Simulation summary

SevenNet-0+D3(BJ) (machine-learned potential) run on Cs₂Ca₂H₂Cl₃F (space group Cmme, no. 67) finished: volume = 25 Å3/atom
r2SCAN run on LaBiCu₂O₄ (space group P3̄m1, no. 164) finished: elastic modulus C13 = 87.29 GPa, elastic modulus C33 = 203.9 GPa, elastic modulus C44 = 8.75 GPa, Poisson's ratio (Voigt–Reuss–Hill average) = 0.402, longitudinal acoustic velocity (polycrystalline average) = 4.719 km/s, transverse elastic wave velocity in the polycrystal = 1.910 km/s
MACE-MPA-0 (machine-learned potential) run on BaGe₅ (space group P6/mmm, no. 191) (remark: without LO-TO splitting) finished: ω_max(Γ) = 167 cm-1
HSE06 run on MgZn₄STe₄ (space group I4̄m2, no. 119), uniaxially strained by +4.5% along [110] finished: mean transverse strain ε_trans = -1.557 %
r2SCAN run on TaZnAl₂ (space group P4/mmm, no. 123) finished: cell length a = 3.972 Å, lattice parameter c = 3.862 Å, ρ = 8.182 g/cm³, nearest-neighbor distance averaged over all atoms = 2.770 Å
optPBE-vdW run on Pb₂SnS₃ (space group Amm2, no. 38), uniaxially strained by -1% along [001] finished: calculated bandgap energy = 0.8 eV
HISS run on V3Co (space group Pm-3n), +2% biaxial strain in the (110) plane finished: DOS within ~0.2 eV of E_F = 0.269 states/eV per atom, total energy per atom referenced to zero strain = 12.36 meV/atom, mean biaxial stress (tension positive) = 7.942 GPa
PBEsol run on NaSeO₄ (space group P1̄, no. 2) finished: effective mass of electrons = 0.96 m_0
LDA run on ordered ZnSe₀.₂Te₀.₈ (space group Cm, no. 8) finished: effective mass of electrons = 0.08 m_0
rev-vdW-DF2 run on Pb3Cd2S5 (space group R3m) finished: calculated bandgap energy = 1.0 eV
Stillinger-Weber (force field) run on Cd₇Se₃Te₄ (space group R3m, no. 160) (remark: without LO-TO splitting) finished: ω_max(Γ) = 243 cm-1
r2SCAN run on Ru₃Cu₂Co₇ (space group P3m1, no. 156), keeping the Ru₃Al₂Co₇ lattice finished: DOS within ~0.4 eV of E_F = 0.885 states/eV per atom, spin polarization near the Fermi level = -34.98 %, highest spin moment of any atom = 1.883 μ_B
r2SCAN run on SiSe₂ (space group P2₁/c, no. 14) finished: ρ = 3.854 g/cm³, nearest-neighbor distance averaged over all atoms = 2.289 Å, cell length a = 7.845 Å, b-axis length = 8.001 Å, lattice parameter c = 15.69 Å, angle between the a and c axes of the conventional cell = 102.4 ° [observed: SiSe2 (Ibam): density 3.65 g/cm³]
r2SCAN+D3(BJ) run on HfTaS₂Se₂ (space group C2/m, no. 12), biaxial ε_∥ = -1.5%, (100) plane finished: DOS within ~0.2 eV of E_F = 0.325 states/eV per atom, total energy per atom referenced to zero strain = 5.854 meV/atom, mean biaxial stress (tension positive) = -2.828 GPa
r2SCAN run on Cu5NiAl6 (space group Cmmm) finished: DOS within ~0.4 eV of E_F = 0.203 states/eV per atom
r2SCAN run on SnCN₂ (space group R3̄m, no. 166), keeping the ZnCN₂ lattice finished: DOS within ~0.2 eV of E_F = 0.149 states/eV per atom
HISS run on IrAl₈ (space group I4/mmm, no. 139), biaxial ε_∥ = -0.75%, (110) plane finished: DOS within ~0.2 eV of E_F = 0.353 states/eV per atom, total energy per atom referenced to zero strain = 1.210 meV/atom, mean biaxial stress (tension positive) = -1.831 GPa
PBEsol run on CdMnSSe (space group Pmm2, no. 25), (110)-layered antiferromagnetic order finished: calculated bandgap energy = 0.7 eV
LDA run on InGa2Al3As6 (space group R3) finished: calculated minimum vertical band gap = 0.790 eV
optPBE-vdW run on TaMn₂P₂ (space group I4/mmm, no. 139) finished: enthalpy of formation = -0.4 eV per atom
PET-OMat-S (machine-learned potential) run on fcc Ir, under +4.5% shear between [110] and [001] finished: total energy per atom referenced to zero strain = 23.15 meV/atom, shear stress σ_s = 11.39 GPa
HSEsol run on BaZnAsF (space group P4/nmm) finished: calculated bandgap energy = 1.0 eV
OFR2 run on AgNCO (space group R3m, no. 160) finished: volume = 15 Å3/atom
PBEsol run on Pu₂Co (space group P6̄2m, no. 189), biaxial ε_∥ = +1.2%, (0001) plane finished: volume = 19 Å3/atom